crystal & space group & functional & result \\
\hline
Fe2CoRh9 & #123 & DFT-r2SCAN & avg. Bader vol. (Fe) 9.9 Å3; avg. Bader vol. (Co) 10.1 Å3; avg. Bader vol. (Rh) 14.6 Å3 \\
CoTi4Te4 & #72 & r2SCAN+rVV10 & abs(m_spin) on Co (SOC) 0.19 μ_B; abs(m_spin) on Ti (SOC) 0.19 μ_B; total spin magnetization with SOC 0.84 μB per formula unit \\
Cu2Cl3 & #9 & r2SCAN+U & μ_0M_s 0.11 T \\
Ca5InAl2 & #140 & DFT-r2SCAN & net magnetization 0.02 μ_B/atom \\